Task: estimate the r²SCAN+rVV10 result for GeH4 adsorbed on bare β-Ga2O3(010) (coverage 0.73 per nm², reacted: split into GeH3 (on O) and H (on Ga), 1 Ge-H bond opened) (remark: not checked against measurements; the surface is metastable, as it has a lower form; other products may be lower).
Answer: reactive adsorption energy E_ads vs. gas-phase adsorbate (more negative = stronger binding) -1.77 eV